First-principles data

The (1 1 0) surface of Mg₃La₄Ge (No. 123) (13.9 Å film) was studied in PBEsol, where its density of states N(E) averaged over approximately EF ± 0.2 eV equals 0.924 states/eV per atom.

The (1 0 0) surface of Nb₃Ni₅Sb₅ (No. 5) (4.6 Å film) was studied in LDA, where its work function Φ equals 4.29 eV.

Si_As in Ni₅GaAs (No. 123) (1 in 4) was studied in PBEsol+DMFT, where its largest long-lived d-shell local moment in the paramagnetic state equals 0.078 Bohr magnetons and its max. d-shell μ_inst equals 1.003 Bohr magnetons.

Within LDA, Sn_Bi (12-fold site) in Ba₂GaBi₅ (No. 107) (1 in 20) (remark: doubtful: it includes the strain energy of another functional's geometry) is found to have a ΔE_sub of 0.07 eV.

Within PBEsol, Ag₄TeO₅ (No. 87) is found to have a density of states N(E) averaged over approximately EF ± 0.2 eV of 0.255 states/eV per atom, a Voigt–Reuss–Hill shear modulus of 37.87 GPa, a Young's modulus E in the Hill approximation of 100.2 GPa, an elastic stiffness c11 of 126.7 GPa, an elastic stiffness c12 of 57.18 GPa and an elastic stiffness c13 of 71.74 GPa.

The (1 1 0) surface of CoNiZn₂ (No. 225) (4.0 Å film) was studied in r2SCAN, where its net magnetic moment μ equals 0.45 μ_B/atom.

Hᵢ[0] in Hf₄InN₃ (No. 194) (48-atom cell, from the pure elements) was studied in r2SCAN+SOC (remark: doubtful: it includes the strain energy of another functional's geometry), where its defect formation enthalpy ΔHf equals 0.21 eV.

Within r2SCAN, Au_Hg (site 2 of 2) in Hg₂GeTe₄ (No. 82) (1 in 10) is found to have a ΔE_sub of 0.68 eV.

Within HSE06, the (0 1 0) surface of Ca₅MnP₄ (No. 8) (8.1 Å film) (remark: not the ground state) is found to have a maximum site-projected spin moment of 4.243 Bohr magnetons.

Ir_Sn[0] in TiMnIrSn (No. 216) (32-atom cell) was studied in LDA (remark: doubtful), where its net magnetic moment of the simulation cell (spin only) equals 0.003 Bohr magnetons and its maximum site-projected spin moment equals 0.000 Bohr magnetons.

Within HSE06, the (1 0 0) surface of Cs₃AuGe₄ (No. 59) (14.2 Å film) is found to have an electron affinity (EA) of 1.82 eV.

Within SCAN+rVV10, V_In[0] (site 1 of 2) in InGa₂PAs₂ (No. 156) (36-atom cell) (remark: doubtful) is found to have a net magnetic moment of the simulation cell (spin only) of 0.287 Bohr magnetons and a maximum site-projected spin moment of 0.064 Bohr magnetons.